Calculated properties

With r2SCAN, we obtain for La2Ga3 (Cmcm) a plasma frequency of 2.27 eV, a rms Fermi velocity of 3.37 ×10⁵ m/s, a resistivity times mean free path of 33.4 ×10⁻¹⁶ Ω m², a lowest plasma frequency of 1.80 eV, a highest plasma frequency of 2.99 eV and a resistivity times mean free path along best axis of 19.9 ×10⁻¹⁶ Ω m². Calculations on CoScSi2 (Pnma) with r2SCAN yield a plasma frequency of 2.24 eV, a rms Fermi velocity of 3.59 ×10⁵ m/s, a resistivity times mean free path of 38.5 ×10⁻¹⁶ Ω m², a lowest plasma frequency of 1.15 eV, a highest plasma frequency of 3.01 eV and a resistivity times mean free path along best axis of 23.4 ×10⁻¹⁶ Ω m². With r2SCAN, we obtain for ordered Mg0.5Zn0.5In7 (P4/mmm) a plasma frequency of 7.68 eV, a rms Fermi velocity of 12.2 ×10⁵ m/s, a resistivity times mean free path of 10.9 ×10⁻¹⁶ Ω m², a lowest plasma frequency of 7.54 eV, a highest plasma frequency of 7.74 eV and a resistivity times mean free path along best axis of 10.8 ×10⁻¹⁶ Ω m². With r2SCAN, we obtain for In4IrRh3 (P4/mmm) a plasma frequency of 5.29 eV, a rms Fermi velocity of 8.06 ×10⁵ m/s, a resistivity times mean free path of 15.2 ×10⁻¹⁶ Ω m², a lowest plasma frequency of 4.74 eV, a highest plasma frequency of 6.24 eV and a resistivity times mean free path along best axis of 9.93 ×10⁻¹⁶ Ω m².